DFT results

When the recoil ejection of SiCl from the surface of initially clean asymmetric-dimer Si(100)-p(2×2) with HCl added to a coverage of 0.8 × 10¹⁴ cm⁻² (single trajectory, recoil energy 9.184 eV, whole SiCl group kicked along the outward surface normal, 3 Si–Si bonds to the surface, group's Si atom 1.94 Å below the topmost atom, 1.18 nm² cell, 0 K) is calculated with r2SCAN molecular dynamics, the outward z-displacement of SiCl at time 126.62 fs is 3.51 Å, the outward z-displacement of SiCl at time 170.62 fs is 4.00 Å and the outward z-displacement of SiCl at time 234.42 fs is 4.50 Å.